Crystal	Space group	Case	Method	Result
Ru	No. 194	relaxed [2$\bar{1}$$\bar{1}$0] tensile loading at a fixed hydrostatic pressure of 4 GPa, with the pressurized crystal as the stress and strain reference	r2SCAN meta-GGA	length of the most stretched Ru–Ru bond at 0% tensile strain 2.693 Å; length of the most stretched Ru–Ru bond at 1% tensile strain 2.720 Å; length of the most stretched Ru–Ru bond at 2.5% tensile strain 2.761 Å; length of the most stretched Ru–Ru bond at 5% tensile strain 2.828 Å; length of the most stretched Ru–Ru bond at 7.5% tensile strain 2.895 Å; length of the most stretched Ru–Ru bond at 10% tensile strain 2.963 Å
AlRu	No. 221	relaxed [100] tensile loading at a fixed hydrostatic pressure of 8 GPa, with the pressurized crystal as the stress and strain reference	r2SCAN meta-GGA	length of the most stretched Ru–Ru bond at 20% tensile strain 3.537 Å